DFT results

With r2SCAN-D4/SMD//B3LYP-D4, we obtain for the SiON wet-etch step in which F⁻ cleaves the Si-O bond of the model cluster SiF3-OSi(NH2)3 in water (extra explicit waters: 3, etchant: 1 M, mechanism: associative) (remark: this method missed its lab check; no saddle was found, so a constrained structure stands in for it; in ωB97M-V/SMD it lies below a neighboring minimum, so is no barrier from that side) a relative Gibbs energy of TS1 (Si-F formation, 25 °C, separated reactants taken as zero) of 26.7 kJ/mol.
Calculations on an In atom (neighbours O at 2.10, 2.11, 2.12, 2.18 and 2.29 Å; nearest metal Ga at 3.22 Å; 3.1 Å from the defect) at an O vacancy (charge +1; the missing O was bonded to 1 In and 2 Ga; nearest metals In at 2.1 Å, Ga at 2.3 Å, Ga at 2.4 Å, In at 3.1 Å and Ga at 3.5 Å) in amorphous oxide of In and Ga in the atomic ratio 1:2 with LAK on r2SCAN geometries (remark: a learned potential made the glass; this form is never the stable one in HSE06) yield a s-like net spin within the atom's PAW radius of 0.004 electrons, a p contribution to the atom's net spin in its projector augmented-wave (PAW) sphere of 0.000 electrons and a d contribution to the atomic spin moment inside the PAW sphere of 0.001 electrons.
Calculations on Al on Si's site next to interstitial C in diamond cubic Si [Fd-3m] (charge -1, Cs symmetry, local vibrational mode: the 2nd highest of 3) with PBEsol at r2SCAN's lattice yield a vibrational wavenumber in the harmonic approximation using a cell with 64 sites and a single k point of 732 cm-1.
With DD-PBE0 on r2SCAN geometries, we obtain for an interstitial Cu atom in Si-rich hydrogenated amorphous silicon nitride (a-SiN:H) containing 13 at.% H (charge state +1, EF at midgap, averaged over the lowest-energy site of each cell) (remark: not checked against measurements; the glass is a bond-switching model) a solution energy relative to an isolated Cu atom of -1.76 eV.
With detailed balance with unit sticking on rev-vdW-DF2, we obtain for IrCp(CO)2 adsorbed on Si-terminated IrSi(011) (axes b < a < c) (remark: this method missed its lab check on binding energies) a log10(kd/s⁻¹) for desorption at 200 °C of -4.3, a log10(kd/s⁻¹) for desorption at 300 °C of -0.3 and a log10(kd/s⁻¹) for desorption at 400 °C of 2.6.
Calculations on the reaction [S]* + Ru(EtCp)2 → EtCp* + [S]Ru(EtCp)* (Ru(EtCp)2 = bis(ethylcyclopentadienyl)ruthenium) at a full inhibitor layer of butanethiol (bound by BuSH → C4H9* + S* + ½ H2; 2.7 per nm²) on clean (110) facet of W (10 Pa gas pressure, 1.48 nm² cell) with transition-state theory on r2SCAN+rVV10 (remark: not checked against measurements; an unconfirmed saddle; with estimated vibrations) yield a log10(A / s⁻¹) for the reaction from the adsorbed state at 250 °C of 12.6 and a log10 of the surface reaction rate constant relative to the adsorbed state, k in s⁻¹, T = 250 °C of -16.2.
With ωB97M-V//ωB97X-D3(BJ), we obtain for the gas-phase dissociative electron attachment e⁻ + WO2 → WO⁻ + O (remark: not checked against measurements; spin-contaminated) a thermodynamic energy threshold E_thr at 0 K of 5.57 eV.
Calculations on a Zn atom (bonded to 4 O at 1.97 to 1.99 Å) in amorphous InGaZnO4 quenched at 3 K/ps (sample 2, generated by quenching, no defect introduced) with LAK on r2SCAN geometries (remark: such values missed their lab check; a learned potential made the glass) yield a nuclear quadrupole coupling constant C_Q of ⁶⁷Zn of -6.4 MHz.